{"compound": "(101) manganese aluminum surface", "space_group": "#123", "system": "8.5 Å thick film", "method": "DFT (PBEsol)", "net magnetic moment [μB per atom]": 1.2}
{"compound": "RhNiCu2", "space_group": "#166", "method": "r2SCAN meta-GGA", "net magnetic moment [μB per atom]": 0.2}
{"compound": "Rb2MnI6", "space_group": "#225", "method": "WC", "net magnetic moment [μB per atom]": 0.3}
{"compound": "Sr2Cu2CoO2S2", "space_group": "I4/mmm", "system": "(100) surface, 3.8 Å film", "method": "HSE12", "net magnetic moment [μB per atom]": 0.3}
{"compound": "cobalt monosilicide", "space_group": "#62", "method": "rMS-RPBEl", "net magnetic moment [μB per atom]": 0.2}
{"compound": "Sc6RuCo", "space_group": "#139", "method": "AM05", "net magnetic moment [μB per atom]": 0.0}
{"compound": "HfVS2Se2", "space_group": "#8", "system": "2D slab, 1 ML", "method": "rVV10", "net magnetic moment [μB per atom]": 0.2}
{"compound": "PtNi4", "space_group": "I4/m", "system": "(110) surface, 8.0 Å film", "method": "DFT (PBEsol)", "net magnetic moment [μB per atom]": 0.6}
{"compound": "(001) Co2Ni surface", "space_group": "#141", "system": "5.2 Å thick film", "method": "BEEF-vdW", "remark": "doubtful", "net magnetic moment [μB per atom]": 1.4}
{"compound": "Mn4Pd3Ni", "space_group": "#69", "method": "HSE06 hybrid DFT", "net magnetic moment [μB per atom]": 2.3}
{"compound": "Pd4Ni4Pt", "space_group": "I4/mmm", "method": "r2SCAN meta-GGA", "net magnetic moment [μB per atom]": 0.6}
{"compound": "MnAu6Ag2", "space_group": "#12", "method": "r²SCAN+rVV10", "net magnetic moment [μB per atom]": 0.5}
{"compound": "RhNi5Cu6", "space_group": "P2/m", "system": "(001) surface, 6.1 Å film", "method": "DFT (PBEsol)", "net magnetic moment [μB per atom]": 0.2}
{"compound": "YMn2Ge2", "space_group": "I4/mmm", "system": "(100) surface, 3.9 Å film", "method": "r2SCAN meta-GGA", "net magnetic moment [μB per atom]": 1.7}
{"compound": "Ce2SeF4", "space_group": "#166", "method": "DFT (PBEsol)", "net magnetic moment [μB per atom]": 0.3}
{"compound": "Co2Cu5", "space_group": "C2/m", "method": "HSE06 hybrid DFT", "net magnetic moment [μB per atom]": 0.6}
{"compound": "VP2S6", "space_group": "R3", "method": "DFT-LDA", "net magnetic moment [μB per atom]": 0.1}
{"compound": "(11-20) Ru5Co2 surface", "space_group": "#166", "system": "5.3 Å thick film", "method": "r2SCAN meta-GGA", "net magnetic moment [μB per atom]": 0.5}
{"compound": "SrVAlS4", "space_group": "#125", "method": "vdW-DF", "net magnetic moment [μB per atom]": 0.3}
{"compound": "Sr2MnReSi2", "space_group": "#115", "method": "DFT (PBEsol)", "net magnetic moment [μB per atom]": 0.4}
{"compound": "TaMnNiRh5", "space_group": "#47", "method": "DFT (PBEsol)", "net magnetic moment [μB per atom]": 0.4}
{"compound": "(100) FeNi4Al surface", "space_group": "#12", "system": "15.2 Å thick film", "method": "DFT (PBEsol)", "net magnetic moment [μB per atom]": 0.6}
{"compound": "MnIr5", "space_group": "Cmmm", "system": "(010) surface, 11.4 Å film", "method": "PBEsol+SOC", "net magnetic moment [μB per atom]": 0.3}
{"compound": "(001) Ir2NiO6 surface", "space_group": "#136", "system": "13.9 Å thick film", "method": "DFT (PBEsol)", "net magnetic moment [μB per atom]": 0.3}